Computed values

am-InGaZnO₄, O atom (bonded to 2 In and 1 Ga; 2.98 Å from the defect) at an O vacancy holding one H (charge -1; as H on metal; the missing O was bonded to 2 In and 1 Ga; nearest metals Ga at 2.1 Å, Ga at 2.3 Å, In at 2.6 Å, In at 2.8 Å and In at 3.5 Å) by HSE06 on r²SCAN geometries (remark: such values missed their lab check; a learned potential made the glass; it may ionize in a larger cell; metals trap two of the electrons, and in HSE06 such forms are almost never as stable as charge +1) => C_Q (e²qQ/h) of ¹⁷O 5.38 MHz